DFT results

gas-phase reaction InH3(SMe2) → InH3 + Me2S; r2SCAN-D4//PBE0-D3(BJ) (remark: this method missed its lab check); bond dissociation enthalpy at 298 K: 70.3 kJ/mol
gas-phase reaction FeCpEt(CO)2 → FeCp(CO)2 + Et; ωB97M(2)//PBE0-D3(BJ) (remark: far from the other functionals); bond dissociation enthalpy at 298 K: 238.5 kJ/mol
gas-phase reaction Te(SiMe3)2 → Te(SiMe3) + SiMe3; CCSD(T)//PBE0-D3(BJ) (remark: spin-orbit coupling is treated only roughly); bond dissociation enthalpy at 298 K: 291.4 kJ/mol
gas-phase reaction PCl2(OMe) → PCl2 + OMe; CCSD(T)//PBE0-D3(BJ) (remark: not checked against measurements); bond dissociation enthalpy at 298 K: 366.9 kJ/mol
gas-phase reaction TaCl3(OiPr)2 → TaCl2(OiPr)2 + Cl; CCSD(T)//PBE0-D3(BJ); bond dissociation enthalpy at 298 K: 407.3 kJ/mol
gas-phase reaction SnHEt3 → SnHEt2 + Et; ωB97M-V//PBE0-D3(BJ); bond dissociation enthalpy at 298 K: 269.4 kJ/mol; reaction free energy at 298 K and 1 bar: 213 kJ/mol; reaction free energy at 500 K and 1 bar: 172 kJ/mol; reaction free energy at 700 K and 1 bar: 132 kJ/mol
the gas-phase reaction Mo(iBu)F5 → MoF5 + iBu; ωB97M(2)//PBE0-D3(BJ); bond dissociation enthalpy at 298 K: 117.4 kJ/mol
gas-phase reaction B(OiPr)3 → B(OiPr)2 + OiPr; ωB97M(2)//PBE0-D3(BJ) (remark: not checked against measurements); bond dissociation enthalpy at 298 K: 571.7 kJ/mol